First-principles data

amorphous Al2O3 film on amorphous In3GaZn2O8, O vacancy with added 2 H (charge +2; 6.0 Å into the amorphous In3GaZn2O8 from the interface; nearest its centre are In at 1.7 Å, O at 1.7 Å and In at 1.9 Å) in a stack | PBEsol on HSE06 geometries (remark: atoms' shifts narrowly missed their lab check; one small model of the interface; includes a wider rearrangement of the stack; the passivant doesn't stay bonded at the defect) | initial-state In 3d binding-energy shift caused by the defect (one atom 1.7 Å from the defect's centre): 0.78 eV | initial-state O 1s binding-energy shift caused by the defect (one atom 1.7 Å from the defect's centre): 0.64 eV | initial-state In 3d binding-energy shift caused by the defect (one atom 1.9 Å from the defect's centre): 0.57 eV | initial-state O 1s binding-energy shift caused by the defect (one atom 2.5 Å from the defect's centre): 0.59 eV | initial-state In 3d binding-energy shift caused by the defect (one atom 2.9 Å from the defect's centre): 0.85 eV | initial-state O 1s binding-energy shift caused by the defect (one atom 2.9 Å from the defect's centre): 2.22 eV
amorphous Al2O3 film on amorphous InGaZnO4, O vacancy (charge 0; 6.4 Å into the amorphous InGaZnO4 from the interface; nearest its centre are In at 1.8 Å, Zn at 1.9 Å and In at 2.0 Å) in a stack | PBEsol on HSE06 geometries (remark: atoms' shifts narrowly missed their lab check; one small model of the interface) | initial-state In 3d binding-energy shift caused by the defect (one atom 1.8 Å from the defect's centre): 0.47 eV | initial-state Zn 2p binding-energy shift caused by the defect (one atom 1.9 Å from the defect's centre): 0.59 eV | initial-state In 3d binding-energy shift caused by the defect (one atom 2.0 Å from the defect's centre): 0.33 eV | initial-state Zn 2p binding-energy shift caused by the defect (one atom 2.3 Å from the defect's centre): 0.66 eV | initial-state O 1s binding-energy shift caused by the defect (one atom 2.4 Å from the defect's centre): 0.93 eV | initial-state O 1s binding-energy shift caused by the defect (one atom 2.5 Å from the defect's centre): 0.56 eV
amorphous SiO2 on amorphous InGaZnO4 (model 2), O vacancy with added 2 F (charge 0; 1.5 Å into the amorphous InGaZnO4 from the interface; nearest its centre are F at 1.0 Å, Zn at 1.5 Å and F at 1.7 Å) in a stack | PBEsol on HSE06 geometries (remark: atoms' shifts narrowly missed their lab check; one small model of the interface; includes a wider rearrangement of the stack) | initial-state In 3d binding-energy shift caused by the defect (one atom 3.5 Å from the defect's centre): 0.26 eV | initial-state O 1s binding-energy shift caused by the defect (one atom 3.7 Å from the defect's centre): 0.19 eV | initial-state O 1s binding-energy shift caused by the defect (one atom 4.0 Å from the defect's centre): 0.17 eV | initial-state Zn 2p binding-energy shift caused by the defect (one atom 4.1 Å from the defect's centre): -0.17 eV | initial-state O 1s binding-energy shift caused by the defect (one atom 4.4 Å from the defect's centre): 0.23 eV | initial-state Ga 2p binding-energy shift caused by the defect (one atom 4.6 Å from the defect's centre): -0.20 eV
amorphous HfO2 film on amorphous In2O3, O vacancy with added 2 F (charge 0; 0.8 Å into the amorphous In2O3 from the interface; nearest its centre are F at 1.1 Å, F at 1.4 Å and In at 1.8 Å) in a stack | PBEsol on HSE06 geometries (remark: atoms' shifts narrowly missed their lab check; one small model of the interface) | initial-state In 3d binding-energy shift caused by the defect (one atom 1.8 Å from the defect's centre): 0.11 eV | initial-state In 3d binding-energy shift caused by the defect (one atom 2.0 Å from the defect's centre): 0.09 eV | initial-state O 1s binding-energy shift caused by the defect (one atom 2.7 Å from the defect's centre): -0.06 eV | initial-state Hf 4f binding-energy shift caused by the defect (one atom 2.8 Å from the defect's centre): 0.21 eV | initial-state O 1s binding-energy shift caused by the defect (one atom 2.8 Å from the defect's centre, the 3rd highest in value of 3 sorts there): -0.01 eV | initial-state O 1s binding-energy shift caused by the defect (one atom 2.8 Å from the defect's centre, the 2nd highest in value of 3 sorts there): 0.06 eV